Task: estimate the r²SCAN result for the neutral point defect V<sub>Ta</sub> in ReTa (space group Cmmm) (supercell of 32 atoms, under rhenium-rich conditions).
Answer: formation energy 3.00 eV

Q: What does r²SCAN give for a neutral vanadium-on-Zn antisite defect (next to 4 Ti and 8 Zn) in Zn<sub>6</sub>VTi (space group P4/mmm) (32 atoms per supercell, pure elements as reference) (remark: doubtful: it includes the strain energy of another functional's geometry)?
A: The formation energy is -0.07 eV.

Task: estimate the PBE+rVV10L result for the neutral point defect H<sub>i</sub> in TeSe (space group C2) (supercell of 36 atoms, under selenium-rich conditions) (remark: doubtful: it includes the strain energy of another functional's geometry).
Answer: formation energy 0.71 eV

Q: What does MACE-MPA-0 (machine-learned potential) give for the neutral point defect V<sub>Se</sub> in PtSeTe (space group P3m1) (27 atoms per supercell, pure elements as reference)?
A: The formation energy is 1.51 eV.

Q: What does PBE give for the neutral point defect V<sub>Hf</sub> in TiHfSrBaO<sub>6</sub> (space group F-43m) (40 atoms per supercell, pure elements as reference)?
A: The formation energy is 15.10 eV.

Task: estimate the PBE result for the neutral point defect Cu<sub>i</sub> in Al<sub>4</sub>GaInN<sub>6</sub> (space group Cm) (36 atoms per supercell, pure elements as reference) (remark: doubtful: it includes the strain energy of another functional's geometry).
Answer: formation energy 6.16 eV

Q: What does LDA give for the neutral point defect V<sub>C</sub> (site 2 of 2) in tin carbide (space group P6<sub>3</sub>mc) (C-rich chemical potentials, 32 atoms per supercell, biaxial ε<sub>∥</sub> = +0.8% in (0001)) (remark: doubtful: it includes the strain energy of another functional's geometry)?
A: The formation energy is 0.22 eV.

Task: estimate the PBE+D3(BJ) result for the neutral point defect V<sub>Se</sub> (site 1 of 4) in Mo<sub>2</sub>WTaSe<sub>8</sub> (space group Pmm2) (24 atoms per supercell, pure elements as reference).
Answer: formation energy 3.33 eV

Task: estimate the r²SCAN result for the neutral point defect H<sub>i</sub> in Al<sub>12</sub>Mo (space group Im-3) (supercell of 26 atoms, under molybdenum-rich conditions) (remark: doubtful: it includes the strain energy of another functional's geometry).
Answer: formation energy 0.51 eV

Task: estimate the MACE-MPA-0 (machine-learned potential) result for a neutral P vacancy in TaP2 (space group I4/mmm) (27-atom cell, P-rich).
Answer: formation energy -0.33 eV

Q: What does PBEsol give for the neutral point defect V<sub>Si</sub> (site 5 of 9) in ordered Ge<sub>0.1</sub>Si<sub>0.9</sub> (space group P1) (supercell of 30 atoms, under germanium-rich conditions) (remark: doubtful)?
A: The formation energy is 3.24 eV.

Q: What does PET-OMAD-S (machine-learned potential) give for a neutral Pt interstitial in LaPt5 (space group P6/mmm) (36-atom cell, La-rich)?
A: The formation energy is 1.21 eV.